DFT results

compound & symmetry & system & theory & remark & result & experiment \\
\hline
BaZrNb$_{2}$O$_{8}$ (barium zirconium niobium oxide) & P-3m1 & (10-10) slab, 5.1 Å thin film & HSE06 hybrid DFT & - & calculated smallest direct gap 2.577 eV & - \\
Nb$_{5}$WC$_{3}$N$_{3}$ & P3m1 & nitrogen-site oxygen (ON) (site 2 of 3), 1/12 substitution & HSE06 hybrid DFT & - & density of states within about 0.4 eV of the Fermi level 0.267 states/eV per atom & - \\
Bi$_{2}$SnO$_{5}$ (bismuth tin oxide) & Cmc2$_{1}$ & - & HSE06 hybrid DFT & - & calculated band gap 3.04 eV & - \\
intermetallic TiNi$_{2}$Al$_{5}$ & I4/mmm & - & r²SCAN+rVV10 & - & volume 13.6 Å³/atom & - \\
YSc$_{2}$InN (yttrium scandium indium nitride) & P2/m & scandium-site tungsten (WSc), 1/12 substitution & DFT (PBEsol) & - & density of states within about 0.4 eV of the Fermi level 0.498 states/eV per atom & - \\
cadmium monoxide & - & (110)-oriented film, approximately 11 Å thick & r2SCAN meta-GGA & - & ionization energy 4.91 eV & - \\
NiAu2In & I4/mmm & (100) surface, 6.1 Å film & HISS & - & calculated band gap 0.00 eV & - \\
intermetallic HfNiGa & P-62m & - & optB88-vdW & - & density of states within about 0.2 eV of the Fermi level 0.317 states/eV per atom & - \\
Fe3O4 & Amm2 & Sc substituting for Fe (site 1 of 2), 1 in 18 & r2SCAN meta-GGA & - & substitution energy -5.88 eV & - \\
CsLaTe$_{2}$ (cesium lanthanum telluride) & R-3m & (11-20) slab, 14.1 Å thin film & DFT (PBEsol) & - & ionization energy 4.20 eV & - \\
Sc$_{5}$Si$_{3}$ (scandium silicide) & I4/mcm & (101) slab, 4.8 Å thin film & HSE06 hybrid DFT & - & calculated band gap 0.00 eV & bulk Sc5Si3 (P63/mcm): band gap 0 eV (metallic, no gap) \\
perovskite calcium ruthenium trioxide (001) & - & 5.3 Å thin film & HSE06 hybrid DFT & doubtful & electron affinity 3.73 eV & - \\